formula; system; functional; remark; oxygen–hydrogen bond length [Å]; oxygen–vanadium bond length [Å]; minimum H-to-acceptor distance in H-bonds accepted from oxygen donors [Å]; height above the topmost non-hydrogen atom of the adsorbate-free surface [Å]
(101) surface of α-cristobalite SiO2 with a single-silanol density of 4.9 nm⁻²; "O atom (in C4H13N2OV; bonded to H and V; accepting 2 H bonds from O) of the adsorbed product of the step O-V(NMe2)3* + H2O → O-V(NMe2)2(OH)* + HNMe2 (earlier: V(NMe2)4 binds at O-H and loses NMe2 as HNMe2), coverage 0.61 per nm²"; r²SCAN+rVV10; the product may have lower forms; 0.96; 1.89; 1.77; 1.4